First-principles data

Formula, Space group, Case, expt., Functional, Remark, Result
a-HfO2 slab with 6.7 surface OH per nm², -, "tetrakis(ethylmethylamido)hafnium adsorbed, 1.19 nm² surface unit cell", -, r²SCAN+rVV10, "a lower, reacted state exists; crowded by its periodic images; includes a rearrangement of the surface; one patch of a glass that a learned potential made", d_min(Hf_molecule–O_surface) 2.15 angstrom; d_min(N_molecule–Hf_surface) 2.41 angstrom; d_min(N_molecule–H_surface) 1.90 angstrom; percentage elongation of the most stretched Hf-N bond of the adsorbate 13 %; net Bader charge on the adsorbed molecule 0.06 e
"dissociative (e,2e) reaction of gas-phase PbO leading to O⁺ and atomic Pb", -, -, -, CCSD(T)//ωB97X-D3(BJ), not checked against measurements; a large triples correction; an atom's spin-orbit lowering may be too small, minimum energy thermochemically required for the reaction at 0 K 17.70 eV
wurtzite AlN containing 8.33 at.% yttrium relative to total cations, -, "(0001)-oriented film at -2% biaxial strain, single Al44Y4N48 special quasirandom structure", -, r²SCAN+rVV10, this method missed its lab check, high-frequency relative permittivity ε∞ perpendicular to c 4.43; ion-clamped dielectric constant parallel to c 4.63
asymmetric Σ3 (552)//(112) tilt boundary about [1-10] in BCC Nb, -, -, -, PBEsol, not checked against measurements, W_sep 3.91 J m-2
ZB gallium(III) arsenide, -, "gallium-site titanium (Ti_Ga), net magnetization 1 μB (q = 0), 2 μB (q = -1)", "GaAs (F-43m): defect level above the valence band 1.29 eV (for Ti, acceptor (-/0), substitutional on cation site)", HISS, this method missed its lab check, E(-/0) - E_VBM 1.18 eV; E_CBM - E(-/0) 0.54 eV
Al substituting for Ta in amorphous Cu50Ta50, -, site average, -, RPBE on r²SCAN geometries, not checked against measurements; a learned potential made the glass; only 2 sites gave a value, E_sub with μ_Al and μ_Ta set to the bulk elements -0.43 eV
amorphous In-Ga-O with In:Ga = 3:1, -, "In atom (bonded to 6 O at 2.08 to 2.58 Å), melt-quench model no. 2, without defects", -, LAK on r²SCAN geometries, "such values missed their lab check, which had only other elements; a learned potential made the glass; the sign means little, as η is near 1", nuclear quadrupole interaction constant C_Q(¹¹⁵In) -293 MHz
two-atom system of uncharged Sn and Tl in free space, -, "lowest state found, impact parameter b = 0, vs. Ecm", -, scalar-relativistic Hartree-Fock, "not checked against measurements; lacks spin-orbit coupling, which matters here", distance of closest approach at 1 eV 2.273 angstrom; distance of closest approach at 3 eV 2.118 angstrom; distance of closest approach at 10 eV 1.858 angstrom; distance of closest approach at 30 eV 1.584 angstrom; distance of closest approach at 100 eV 1.294 angstrom
"(Al, F) co-doped rutile TiO2 with 1 Al replacing Ti and 1 F replacing O in 8 formula units", -, "single-domain epitaxial (001) film at 0 K, biaxial strain of 0%, fixed cell, most stable of the arrangements tested, Cm phase, ideal rutile frame with a ≤ b", -, LDA, the same calculation in r2SCAN+rVV10 missed its lab check; undoped rutile TiO2 comes out much too soft, isotropic average of the static dielectric tensor 94.8; static out-of-plane permittivity 114; a-axis static dielectric constant 85.2; εb(0) 85.2; static permittivity parallel to the c axis 114
amorphous InGaZnO4 with a low mass density of 5.24 g cm⁻³, -, "Zn atom (bonded to 4 O; 2.47 Å from the defect) at interstitial H (charge +1; as a hydroxyl; nearest metals Ga at 2.3 Å, Zn at 2.5 Å, In at 2.6 Å, Ga at 2.8 Å and Zn at 3.4 Å)", -, r2SCAN, such values missed their lab check; a learned potential made the glass; includes a lasting rearrangement of the glass, nuclear quadrupole coupling constant C_Q of ⁶⁷Zn -13.4 MHz; ηQ 0.67
gas-phase abstraction Cu(iPr-amd) + CH3 → Cu(CH3CH(CH3)NC(CH2)NCH(CH3)CH3) + CH4, -, "iPr-amd: N,N'-diisopropylacetamidinate", -, ωB97X-D3(BJ), -, 298 K reaction entropy at 1 bar -14.4 J/(mol K); ZPE correction to ΔH_rxn 3.5 kJ/mol
ruthenium monosilicide, "Pm-3m, cubic", complex of one Ru atom on an Si site and one Si vacancy, -, PBEsol, the same calculation in r2SCAN missed its lab check on diffusion in compounds, effective defect formation energy in the stoichiometric compound at 300 °C 5.00 eV
transition-state structure for N diffusing into the Ru(0001) slab, -, "θ_N = 1.7 atoms/nm², between the lowest energy minima in the depth ranges 0–2.15 Å and 2.15–4.3 Å", -, rev-vdW-DF2, -, largest atomic displacement in the host lattice 0.27 angstrom; host-lattice strain energy 1.93 eV
β-trisilicon tetranitride, -, "platinum interstitial (Pt_i), charge +1, spin 1/2, about Ci symmetry, nucleus: Si with 4 N at 1.71 to 1.77 Å, 2.8 Å from the atom with the most spin, mean of 2 alike", -, HSE06, the isotropic part lacks core polarization, ²⁹Si isotropic hyperfine coupling constant 4.29 MHz; silicon-29 dipolar hyperfine coupling constant (A∥ − A_iso)/2 -0.50 MHz
amorphous InGaZnO_x (In/Ga/Zn molar ratio 1/2/1), -, "O atom (bonded to 4 Ga; to 3 Ga without the defect; 3.43 Å from the defect) at an O vacancy (charge +2; the missing O was bonded to 2 Ga and 1 Zn; nearest metals Zn at 2.2 Å, Ga at 2.3 Å, Ga at 2.6 Å, Zn at 3.3 Å and Zn at 3.5 Å)", -, LAK on r²SCAN geometries, such values missed their lab check; a learned potential made the glass, ¹⁷O NMR quadrupolar coupling parameter C_Q 3.66 MHz
tungsten silicide, -, "(3 3 -2) free surface, C11b structure, unreconstructed, vicinal to (110), third lowest-energy edge termination in PBEsol at midway chemical potentials, whose least coordinated atom is W with 5 neighbours, with 1 fewer Si atom per period than the crystal and its terraces would have", -, r²SCAN+rVV10 on rescaled PBEsol geometries, not checked against measurements, surface energy (chemical potentials midway between the pure elements' limits) 3.19 J m-2
copper dialuminide, "I4/mcm, tetragonal", "freestanding (110) thin film (t = 2.26 nm), 21-layer slab, Al-terminated on both sides, outermost Al–Al interlayer spacing 1.35 Å before relaxation, transport along [001] at 300 K", -, PBEsol on rescaled r²SCAN geometries, not checked against measurements, ballistic-limit G/W 24.4 G₀/nm; ballistic conductance normalised to cross-sectional area 0.833 ×10¹⁵ S/m²; ballistic conductance per area normalized to the bulk value 0.728; electrical conductivity normalized to the bulk value for the same constant relaxation time 0.560
the gas-phase dissociative electron attachment e⁻ + BBr3(SMe2) → BBr2(SMe2) + Br⁻, -, -, -, PBE0-D3(BJ)//ωB97X-D3(BJ), not checked against measurements, minimum energy thermochemically required for the reaction at 0 K 0.59 eV
gaseous W(CO)5(PH3), -, -, -, PBE0-D3(BJ), -, "smallest W-C interatomic distance, central atom to ligand 2.005 angstrom; longest W-C bond length, centre to ligand 2.038 angstrom; central-atom-to-ligand W-P distance 2.474 angstrom; intrinsic atomic orbital charge on the central W 0.11 e; Q_Bader of the central W 1.43 e"
SiO on Ir(111), -, -, -, r²SCAN+rVV10//rev-vdW-DF2, the same calculation in rev-vdW-DF2 missed its lab check, "adsorption energy E_ads (negative = bound) -3.49 eV; formation energy referenced to gas-phase H2O, SiH4 and H2 -1.74 eV"
polar orthorhombic Hf0.5Zr0.5O2 (space group 29) with cation-site Gd at 6.25% and compensating O vacancies on 1.56% of the O sublattice, -, "on a (001) polar-phase template at -1% epitaxial strain, in its own energetically favored orientation, one Hf15Zr15Gd2O63 quasirandom configuration", -, HSE06 on r²SCAN+rVV10 geometries, not checked against measurements; 4f levels left out, "energy of the highest filled state with respect to the polar Pca2_1 film's, with the anions as the alignment reference 0.00 eV; conduction band minimum relative to that of the polar Pca21 film (aligned at the anions) 0.00 eV"
clean (10-10) surface of AlN, -, "Cl atom (bonded to Al of the surface) of reacted SiCl4 (split into Cl3Si (on Al and N) and Cl (on Al)), surface coverage 1.08 nm⁻²", -, r²SCAN on r²SCAN+rVV10 geometries, other products may be lower, "Bader atomic charge q(Cl) in the electronic ground state -0.81 e; Bader charge on core-ionised Cl, counting the hole's positive charge -0.02 e; Bader electron gain ΔN of the adsorbate in response to core ionization (overestimates the transferred charge) 0.16"
hydroxylated (0001) surface of α-Al2O3 with a bridging OH density of 15.3 nm⁻², -, "reaction O-H* + AlCl3 → O-AlCl2* + HCl (first ligand exchange), surface cell area 1.37 nm²", -, HSE06-D3(BJ)//r²SCAN+rVV10, r2SCAN+rVV10 missed its lab check on barriers, "surface reaction barrier from the adsorbed reactant, E_act 1.16 eV; ETS − E(separated reactants) -2.03 eV; reverse reaction barrier relative to the adsorbed product state 0.35 eV; effective energy barrier including the desorption step (largest climb from any state to any later state) 1.39 eV"
amorphous InGaZnO_x (In/Ga/Zn molar ratio 3/1/1), -, "In atom (bonded to 4 O and 1 H; to 5 O without the defect; 2.14 Å from the defect) at interstitial H (charge -1; as H on metal; nearest metals In at 1.7 Å, In at 2.1 Å, In at 3.1 Å, In at 3.5 Å and Ga at 4.0 Å)", -, HSE06 on r²SCAN geometries, "such values missed their lab check, which had only other elements; a learned potential made the glass; usually not the lowest form at this charge; includes a lasting rearrangement of the glass", nuclear quadrupole interaction constant C_Q(¹¹⁵In) 225 MHz